First-principles data

We ran r2SCAN on N_i migration in tantalum carbide (space group Fm-3m, cubic) (highest-energy TS for 3D migration, N coordination: 4 C + 4 Ta) and found that its minimum N-C distance is 1.83 Å, its minimum N-Ta distance is 1.99 Å, its separation of the nitrogen atom from the closest ideal N-neighboring carbon lattice site is 1.63 Å and its jump length λ of the nitrogen atom is 0.92 Å.